Relaxed structures from a DFT study of Na on Al's site in Al2O3 (R-3c)

They can include metastable forms, forms that only their symmetry keeps from distorting, and reference structures, such as a clean host or a free molecule. Many lattices were held, and may come from another functional. Learned potentials proposed many of the starting structures, and made any amorphous part.

A supercell with the defect (75 Al, 1 Na and 114 O atoms, charge +1, net moment 1 μB), relaxed in HSE06:
190
Lattice="4.7596 10.9917 -4.3321 7.1393 -9.6178 -4.3321 -11.8989 -1.374 -4.3321" pbc="T T T"
Al -0.004 0.003 -11.063
Al 0 -2.748 -10.577
Al -2.386 1.371 -10.582
Al 2.376 1.373 -10.579
O -3.11 -5.39 -9.758
O -0.923 -4.126 -9.764
O -3.106 -2.863 -9.754
O 1.655 -2.858 -9.764
O -0.732 -1.26 -9.764
O 4.031 -1.261 -9.756
O -3.303 -0.001 -9.756
O 1.453 -0.001 -9.754
O -0.734 1.266 -9.758
O -3.108 2.871 -9.752
O 6.211 0.001 -9.743
O 4.026 1.26 -9.744
O 1.647 2.858 -9.743
O -0.92 4.125 -9.741
O -3.094 5.389 -9.738
Al -4.753 -5.492 -8.907
Al 0.001 -5.489 -8.907
Al -2.374 -1.379 -8.907
Al 2.373 -1.377 -8.907
Al 7.122 -1.375 -8.888
Al -4.75 2.733 -8.888
Al 0 2.74 -8.907
Al 4.741 2.737 -8.906
Al -2.363 6.884 -8.89
Al -4.762 -8.238 -8.403
Al -2.366 -4.116 -8.418
Al 2.368 -4.112 -8.418
Al -4.753 0 -8.424
Al -0.002 -0.015 -8.418
Al 4.757 -0.006 -8.424
Al 9.495 -0.014 -8.394
Al -2.374 4.121 -8.403
Al 2.382 4.119 -8.425
Al -4.76 8.272 -8.394
O -3.845 -9.611 -7.575
O -1.658 -8.357 -7.584
O -6.426 -8.347 -7.579
O -4.039 -6.758 -7.58
O 0.727 -6.763 -7.59
O -6.23 -5.5 -7.575
O -1.47 -5.523 -7.615
O 3.309 -5.492 -7.586
O -4.031 -4.241 -7.586
O 0.724 -4.239 -7.596
O 5.493 -4.241 -7.58
O -6.403 -2.638 -7.576
O -1.653 -2.63 -7.596
O 3.138 -2.633 -7.615
O 7.866 -2.646 -7.575
O -3.841 -1.37 -7.59
O 0.929 -1.376 -7.596
O 5.686 -1.379 -7.585
O 10.445 -1.381 -7.595
O -6.397 -0.106 -7.577
O -1.668 -0.088 -7.615
O 3.114 -0.111 -7.589
O 7.86 -0.113 -7.567
O -4.028 1.492 -7.584
O 0.722 1.49 -7.585
O 5.487 1.471 -7.577
O 10.248 1.481 -7.6
O -6.211 2.741 -7.567
O 3.297 2.742 -7.576
O -1.454 2.755 -7.58
O 8.055 2.751 -7.584
O -4.022 4.014 -7.575
O 0.732 4.024 -7.575
O 5.484 3.969 -7.575
O -6.406 5.614 -7.595
O -1.637 5.617 -7.579
O 3.121 5.611 -7.574
O -3.841 6.872 -7.6
O 0.935 6.908 -7.607
O -6.418 8.133 -7.595
O -1.645 8.137 -7.584
O -4.028 9.738 -7.567
Al 2.373 -6.859 -6.756
Al -4.747 -2.748 -6.756
Al 2.373 1.363 -6.756
Al -7.109 -6.871 -6.703
Al -2.381 -6.874 -6.745
Al 9.518 -2.753 -6.731
Al 4.764 -2.747 -6.745
Al -7.136 1.374 -6.733
Al -2.382 1.377 -6.745
Al 7.138 1.371 -6.733
Al 4.741 5.392 -6.693
Al -4.754 5.498 -6.731
Al -0.016 5.47 -6.703
Al -2.382 9.62 -6.733
Al 0 -2.748 -6.633
Al 2.342 -9.604 -6.258
Al -4.76 -5.492 -6.262
Al -0.01 -5.5 -6.282
Al 4.757 -5.498 -6.262
Al -2.378 -1.364 -6.282
Al 2.388 -1.381 -6.282
Al -7.108 -1.349 -6.258
Al -9.513 2.744 -6.25
Al 0.003 2.747 -6.262
Al 4.766 2.708 -6.258
Al -2.379 6.877 -6.25
Al 7.142 -1.377 -6.248
Al -4.758 2.752 -6.248
Al 2.372 6.835 -6.183
Al 7.173 6.88 -6.183
O -0.77 -4.073 -5.494
O 1.533 -2.753 -5.495
O -0.762 -1.418 -5.495
O 4.064 6.774 -5.474
O 6.38 8.377 -5.474
O 3.834 9.582 -5.473
O 4.011 -9.724 -5.404
O 1.636 -8.131 -5.415
O 6.399 -8.122 -5.406
O -0.93 -6.881 -5.418
O 3.832 -6.868 -5.413
O -3.122 -5.623 -5.419
O 1.654 -5.616 -5.437
O 6.407 -5.608 -5.409
O -5.484 -4.007 -5.413
O 4.052 -4.014 -5.419
O 6.221 -2.75 -5.411
O -8.047 -2.734 -5.404
O -3.311 -2.746 -5.437
O -10.242 -1.468 -5.367
O -5.48 -1.473 -5.415
O 4.044 -1.487 -5.418
O -7.865 0.116 -5.411
O -3.115 0.124 -5.418
O 1.657 0.118 -5.437
O 6.415 0.109 -5.412
O -10.451 1.369 -5.419
O -5.681 1.379 -5.411
O -0.929 1.394 -5.419
O 3.844 1.361 -5.415
O -7.867 2.635 -5.424
O -3.109 2.641 -5.411
O 1.652 2.631 -5.413
O 6.413 2.631 -5.411
O -5.486 4.238 -5.422
O -0.727 4.23 -5.409
O 4.036 4.214 -5.403
O -3.296 5.498 -5.426
O 1.454 5.48 -5.406
O 6.229 5.482 -5.368
O -0.719 6.752 -5.42
O 1.634 8.352 -5.368
Al -2.348 -4.148 -4.672
Al 2.387 -4.082 -4.673
Al -0.038 -0.014 -4.672
Al 4.739 -8.236 -4.558
Al -9.511 0.015 -4.555
Al -4.76 0.021 -4.574
Al 4.778 -0.011 -4.574
Al -2.387 4.126 -4.575
Al 2.384 4.1 -4.558
Al 4.76 8.244 -4.556
Al 2.349 -6.894 -4.124
Al -4.765 -2.709 -4.124
Al 4.76 -2.745 -4.093
Al -7.143 1.38 -4.092
Al -2.383 1.373 -4.093
Al 2.417 1.359 -4.124
Al -0.004 5.491 -4.071
Al 4.784 5.482 -4.062
Na 0.001 -2.747 -3.874
O 3.069 -5.392 -3.276
O 0.756 1.232 -3.275
O 3.109 2.852 -3.252
O 3.112 5.386 -3.268
O 1.137 -4.404 -3.204
O -2.003 -2.905 -3.204
O 3.099 -2.851 -3.242
O -4.064 -1.238 -3.243
O 0.865 -0.933 -3.203
O -6.229 0.008 -3.246
O -1.461 -0.012 -3.242
O 3.34 0.017 -3.243
O -4.032 1.27 -3.244
O -1.641 2.85 -3.242
O 0.923 4.104 -3.247
Al -2.46 -1.306 -2.361
Al 2.479 -1.338 -2.361
Al -0.014 2.775 -2.371
Al -0.026 0.024 -1.85
